Calculated properties

compound  symmetry  system  theory  average outward displacement of the defect's nearest neighbors [Å]  largest displacement of a host atom [Å]
Sc4ZnS2  Cmcm, #63  neutral vacancy on the Sc sublattice (next to 2 S and 2 Zn), cell size N_atoms = 28  r2SCAN meta-GGA  -0.172  0.318
ScPt3Al2  P6_3/mmc, #194  neutral Sc-on-Al antisite, cell size N_atoms = 48  r2SCAN meta-GGA  0.061  0.095
YSc4InN6  P3m1, #156  neutral vacancy on the N sublattice (site 1 of 6), cell size N_atoms = 36  r2SCAN meta-GGA  0.113  0.118
TiSn3S5Se3  P1, #1  neutral vacancy on the Se sublattice (site 2 of 3), cell size N_atoms = 24  r²SCAN+D3(BJ)  0.014  0.501
ordered TiVGe0.5Si0.5  P4mm, #99  neutral vacancy on the Ti sublattice (next to 1 Ge and 4 Si), cell size N_atoms = 24  r2SCAN meta-GGA  -0.062  0.071
TaNb2Mo2Si10  Fmmm, #69  neutral vacancy on the Mo sublattice, cell size N_atoms = 45  r2SCAN meta-GGA  -0.026  0.102
IrNi5  Amm2  neutral Ir vacancy, 36-atom cell  r2SCAN meta-GGA  -0.052  0.063
ordered In0.75Ga0.25P0.25As0.75  P1, #1  neutral vacancy on the In sublattice (next to 2 As and 2 P), cell size N_atoms = 32  r2SCAN meta-GGA  -0.208  0.445
Pb5Sn3Te8  Cmmm, #65  neutral vacancy on the Pb sublattice (site 1 of 3), cell size N_atoms = 32  r2SCAN meta-GGA  -0.014  0.128
Sb3O4Cl  P2/c, #13  neutral vacancy on the O sublattice (2-fold site), cell size N_atoms = 32  HSE06 hybrid DFT  -0.185  0.327
VTa2NbC4  I-4m2, #119  neutral vacancy on the Nb sublattice, cell size N_atoms = 32  r2SCAN meta-GGA  -0.004  0.186
Hg3Zn4S7  I-4m2  neutral Hg vacancy (site 1 of 2), 28-atom cell  r2SCAN meta-GGA  -0.090  0.114
ordered Hf0.25Zr0.75Sb0.5P0.5  P3m1, #156  neutral Hf-on-Sb antisite (next to 3 Hf and 3 Zr), cell size N_atoms = 32  r2SCAN meta-GGA  0.062  0.066
SrIr2In9  P6/mmm, #191  neutral vacancy on the Ir sublattice, cell size N_atoms = 36  r2SCAN meta-GGA  -0.054  0.272
CdSiAs2  P-4m2, #115  neutral Cd-on-As antisite, cell size N_atoms = 32  r2SCAN meta-GGA  0.007  0.491
ordered Hf3In0.75Ga0.25  P4/mmm, #123  neutral vacancy on the Hf sublattice (site 2 of 5), cell size N_atoms = 32  r2SCAN meta-GGA  -0.080  0.159
HfPt6Ag  P4/mmm, #123  neutral Ag-on-Hf antisite, cell size N_atoms = 32  r2SCAN meta-GGA  0.012  0.016
HfZr2TaN4  P3m1, #156  neutral vacancy on the Zr sublattice (site 1 of 2), cell size N_atoms = 32  r2SCAN meta-GGA  0.067  0.078
Ti4BiN2S  P-6m2, #187  neutral vacancy on the Ti sublattice (site 2 of 2), cell size N_atoms = 32  r2SCAN meta-GGA  0.058  0.087
Hf2VAuC  P4/mmm  neutral Au-on-V antisite, 30-atom cell  r2SCAN meta-GGA  0.072  0.072
NiZnAs  F-43m, #216  neutral Ni-on-As antisite, cell size N_atoms = 24  r2SCAN meta-GGA  0.052  0.115
ordered In0.25Al0.75As0.25Sb0.75  Amm2, #38  neutral Al-on-In antisite, cell size N_atoms = 32  r2SCAN meta-GGA  -0.129  0.134
Sc2Ga2GeO8  C2/m, #12  neutral Sc-on-Ga antisite, cell size N_atoms = 26  r2SCAN meta-GGA  0.071  0.158
Pb4Cd3SnSe8  Pm, #6  neutral vacancy on the Cd sublattice (site 1 of 3), cell size N_atoms = 32  HSE06 hybrid DFT  0.217  0.439
CoTeBr  Cm, #8  neutral vacancy on the Co sublattice, cell size N_atoms = 36  r²SCAN+rVV10  0.106  0.151
V12Al3Sn  Pmmm, #47  neutral vacancy on the Al sublattice (site 1 of 2), cell size N_atoms = 32  r2SCAN meta-GGA  -0.050  0.118
ordered In0.5Ga0.5P  R-3m, #166  neutral vacancy on the In sublattice, cell size N_atoms = 32  r2SCAN meta-GGA  -0.032  0.598
ZnSn4  C2/c, #15  neutral vacancy on the Sn sublattice, cell size N_atoms = 30  DFT (PBEsol)  -0.065  0.346
Sc2MoO6  P4_2/mnm, #136  neutral Sc-on-Mo antisite, cell size N_atoms = 36  r2SCAN meta-GGA  0.144  0.171
HfZr2Cr2N5  C2/m, #12  neutral vacancy on the Zr sublattice, cell size N_atoms = 30  DFT (PBEsol)  0.075  0.246
SrPdNiZn  R3m, #160  neutral Zn-on-Pd antisite, cell size N_atoms = 32  r2SCAN meta-GGA  -0.032  0.067
VPt4SSe9  P3m1, #156  neutral vacancy on the Pt sublattice (site 3 of 4), cell size N_atoms = 45  r²SCAN+D3(BJ)  0.034  0.334